Computed values

r²SCAN predicts that interstitial Na at the C core of the basal 30° Shockley partial in SiC (P63mc) (4H polytype, Burgers vector 1/3⟨1-100⟩, line along ⟨11-20⟩, glide plane (0001), core structure: glide set, with its core atoms paired along the line, one defect per 12.3 Å of line) has a Na nearest-neighbour distance at the dislocation core (q = +1) of 2.26 Å, a Löwdin charge on Na at the dislocation core in charge state +1 of 0.82 e, a separation between the most favourable binding site and the centre of the dislocation core in charge state +1 of 0.4 Å and a percentage excess in Voronoi volume, in the pristine core, at its preferred site in charge state +1 of 3.5 %.